DFT results

| formula | system | theory | remark | q_stable at E_F = E_VBM of monoclinic HfO2 [e] | charge state of lowest formation energy, Fermi level at the CBM of monoclinic HfO2 [e] |
|---|---|---|---|---|---|
| an O vacancy near the interface of monoclinic HfO2(001) on amorphous SiO2 | 6.2 Å into the amorphous SiO2 from interface 1, at a site bonded to 2 Si | HSE06 | one site in one model; shallow levels aren't counted; includes a wider rearrangement of the stack | 2 | 0.00 |